Calculated properties

Q: What does DFT (r2SCAN) give for interstitial O near the interface of SiO2 on the polar faces of 4H-SiC (5.0 Å into the amorphous SiO2 from interface 2, the C face, (000-1), of 4H-SiC against SiO2, bonded to 2 Si at charge 0, bonded to 2 Si at charge -2) (remark: one site in one model; its depth differs with its charge; the same calculation in HSE06 missed its lab check)?
A: The defect level (0/-1) above E_V of 4H-SiC is 1.30 eV.